r2SCAN meta-GGA gives GeB4O7 (space group P-1, no. 2) a G-modulus of 12 GPa and a Young modulus of 29 GPa. r2SCAN meta-GGA predicts that KSc5O2 (space group P-6m2, no. 187) has an average volume per atom of 19.4 Å3/atom. r2SCAN0 gives LuScO3 (space group P6_3cm, no. 185) a magnetization M of 0.00 μB per atom. DFT (PBEsol) gives Mg3V4Ru8Ge (space group Pm-3m, no. 221) a theoretical band gap of 0.00 eV. r2SCAN meta-GGA predicts that CuPaO4 (space group I4/mcm) has a density of 8.54 g/cc, a decomposition energy ΔEd (compound minus competing phases) of 69 meV atom⁻¹ and an E_coh of 6.01 eV per atom. r2SCAN meta-GGA gives a (100)-oriented surface of Mg3ZnInGa7Te16 (space group P-4, no. 81) (remark: may be polar) a surface energy of 0.43 J/m². r2SCAN meta-GGA predicts that Nd3CuO (space group Cmcm, no. 63) (remark: 4f moments left out) has a highest magnetic moment on any atom of 0.03 μ_B, a spontaneous magnetization of 0.03 T and an unsigned degree of spin polarisation at EF of 2 %. r2SCAN meta-GGA gives a (11-1)-oriented surface of Ca7Mg16PtF48 (space group Cm, no. 8) a surface energy of 0.67 J/m². r2SCAN meta-GGA predicts that HfV3O6 (space group R3) has a theoretical minimum vertical gap between the valence and conduction bands of 0.37 eV. DFT (PBEsol) predicts that O in an interstitial position in Hf5Ge3B (space group P6_3/mcm, no. 193) has a binding energy for single-O insertion of 2.03 eV, an effective volume of one added oxygen atom of 10.6 Å^3 and a net cell magnetic moment change ΔM for one added O atom of 0.00 μ_B. r2SCAN+rVV10 gives BiGaS3 (space group Pm, no. 6) a magnetization M of 0.00 μB per atom. r2SCAN meta-GGA gives BiAsO4 (space group I4_1/a, no. 88) a density of 7.60 g/cc, a decomposition energy ΔEd (compound minus competing phases) of -136 meV atom⁻¹ and an E_coh of 4.14 eV per atom. In the lab, it shows a density of 7.64 g/cm³ (tetrarooseveltite, scheelite type, from X-ray cell).